Simulation summary

PBE predicts that TiSiO4 in Cmmm (-0.75% uniaxial strain along [100]) (remark: without LO-TO splitting) has a highest phonon wavenumber at q = 0 (without LO–TO splitting) of 832 cm⁻¹.
PBE predicts that Lu3Sc2N5 in R-3m, #166 has an a-axis lattice constant of 3.298 Å, a cell parameter along the c axis of 40.34 Å, a density of 8.977 g/cm3 and a mean nearest-neighbour distance of 2.322 Å.
PBEsol predicts that HfN in P63/mmc, #194 (+3.6% axial strain in the [0001] direction) has a lowest optical phonon frequency at Γ (imaginary shown as negative) of 121.4 cm⁻¹.
PBEsol predicts that Cu3In5Sn3Sb in Amm2, #38 has a DOS within ~0.4 eV of EF of 0.400 states/eV per atom.
PBE+D3(BJ) predicts that SnCuO2 in P4mm, #99 (remark: doubtful) has a volume per atom of 16 Å3/atom.
PBEsol0 gives InGaAlN3 in P3m1, #156 a calculated Eg (direct) of 2.515 eV.
GW (G0W0 from PBE) predicts that Cd2SeTe in P-4m2, #115 has a calculated E_gap of 1.1 eV.
SevenNet-l3i5 (machine-learned potential) predicts that W2ZrSi2 in I4/mmm, #139 (remark: without LO-TO splitting) has a highest phonon wavenumber at q = 0 (without LO–TO splitting) of 467 cm⁻¹.